Computed values

According to PBE0, a defect pair of oxygen-site fluorine and tin-site zinc in rutile tin dioxide has a pair binding energy (energy released on pairing) for (F$_{\mathrm{O}}$-Zn$_{\mathrm{Sn}}$)[+1] from F$_{\mathrm{O}}$[+1] + Zn$_{\mathrm{Sn}}$[0] of 0.72 eV, a pair binding energy (energy released on pairing) for (F$_{\mathrm{O}}$-Zn$_{\mathrm{Sn}}$)[0] from F$_{\mathrm{O}}$[+1] + Zn$_{\mathrm{Sn}}$[−1] of 1.20 eV and a pair binding energy (energy released on pairing) for (F$_{\mathrm{O}}$-Zn$_{\mathrm{Sn}}$)[−1] from F$_{\mathrm{O}}$[+1] + Zn$_{\mathrm{Sn}}$[−2] of 1.46 eV.
At the r2SCAN with HSE06 band edges level, titanium-site vanadium in Ti(SeO$_3$)$_2$ in P2$_1$/c (in the growth environment that most promotes this defect) shows a defect formation energy at mid-gap of 0.17 eV.
At the r2SCAN+rVV10 level, a neutral Sc vacancy in Sc4BiSb3 in I4/mmm (site 4c at 0 0.5 0, Sc-rich) shows a formation energy of the unrelaxed defect of 3.90 eV and a ΔM$_{net}$ of 0.0 Bohr magnetons.
At the r2SCAN with HSE06 band edges level, antisite oxygen on the fluorine sublattice in Ag$_2$Zr(SeO$_3$)$_2$F$_2$ in Cmce (8f site at (0, 0.09, 0.12), in equilibrium with the host's decomposition products) (remark: further charges may be stable) shows a formation energy at the VBM for charge state -1 of 2.51 eV.
At the r2SCAN with HSE06 band edges level, N on O's site in CaGeO3 wollastonite in P-1 (site 2i at 0.26 0.32 0.27, in the growth that favours it most) (remark: further charges may be stable) shows a defect formation energy at mid-gap of 2.90 eV.
At the r2SCAN with HSE06 band edges level, niobium-site tungsten in CuNb$_3$O$_8$ in P2$_1$/c (4e site (0.25, 0.75, 0.42)) shows a no. of unpaired e⁻ (charge +1) of 0.00 and a no. of unpaired e⁻ (charge 0) of 1.
At the r²SCAN level, a defect pair of magnesium-site aluminum and magnesium-site boron in magnesium oxide (MgO) in Fm-3m (remark: Al_Mg–B_Mg can rearrange into a lower defect) shows a metastable (+1/0) donor level above the valence band of 5.17 eV.
According to r2SCAN+rVV10, a randomly mixed alloy of CuAl$_x$Ga$_{1-x}$Te$_2$ (x = 0.375) in I-42d has a mixing enthalpy of 0.5 meV per atom, a regular solution parameter Ω of 0.008 eV per shared site, a mass per unit volume of 5.74 g/cm3 and a volume in excess of the Vegard's law prediction of 0.0 %.
At the HSE level, the (0 1 1) surface plane of strontium titanate (SrTiO$_3$) in Imma (terminated by SrO (out of SrO$_2$), with O beneath, from the bulk band edges) shows a CBM depth below vacuum of 2.46 eV. When SrTiO3 (Pm-3m) is measured, the electron affinity is 3.9 eV.
According to r2SCAN+rVV10, InSiTe$_3$ in P-31m has an electron affinity of an isolated layer of 4.38 eV, a geometric thickness of one layer (without vdW radii) of 3.78 Å, a layer strain upon isolation from the bulk of 0.0 %, a d$_{interlayer}$ (bulk) of 7.21 Å and a minimum interatomic separation between neighbouring layers of 4.11 Å.
According to r2SCAN+rVV10, copper(II) perrhenate (CuRe$_2$O$_8$) in P-1 has an E_above_hull of 0.0 meV per atom, an atomisation energy per atom of 5.44 eV per atom, a mass per unit volume of 5.65 g/cm3 and a formation energy per atom including spin-orbit coupling of -1.527 eV per atom.
At the r2SCAN+rVV10 level, the In$_2$Bi (11-20) surface in P6$_3$/mmc (In$_2$Bi-terminated, with In$_2$Bi beneath) shows a mean tensile surface stress (τ$_{11}$ + τ$_{22}$)/2 of 0.8 N/m.
According to r2SCAN with HSE06 band edges, a scandium vacancy defect in Sr$_2$BiScO$_6$ in P2$_1$/c (in the growth environment that most promotes this defect) has a formation energy at the VBM for charge state +3 of 2.19 eV, a formation energy at the VBM for charge state +2 of 2.73 eV, a formation energy at the VBM for charge state +1 of 3.79 eV, a formation energy at the VBM for charge state 0 of 5.32 eV and a formation energy at the VBM for charge state -3 of 10.07 eV.
According to r²SCAN, the paracelsian-type SrGa$_2$Si$_2$O$_8$ (0 1 0) surface (terminated by O (out of 3 O), with GaSiO$_2$, 2 O (out of 3 O) and O beneath) has an occupied surface-state energy relative to the VBM of 0.79 eV and a mean tensile surface stress (τ$_{11}$ + τ$_{22}$)/2 of 1.2 N/m.
At the r2SCAN+rVV10 with HSE06 band edges level, a niobium vacancy defect in Rb$_2$AgNbS$_4$ in Fddd (in the growth environment that most promotes this defect) (remark: further charges may be stable) shows a defect formation energy at mid-gap of 1.53 eV.
At the r²SCAN level, a randomly mixed alloy of Co$_2$Fe$_{0.5}$V$_{0.5}$Al in Fm-3m shows a site-averaged size of the atomic-sphere spin moment on cobalt of 1.21 Bohr magnetons, a site-averaged size of the atomic-sphere spin moment on iron of 3.04 Bohr magnetons, a site-averaged size of the atomic-sphere spin moment on vanadium of 0.13 Bohr magnetons and a site-averaged size of the atomic-sphere spin moment on aluminum of 0.05 Bohr magnetons.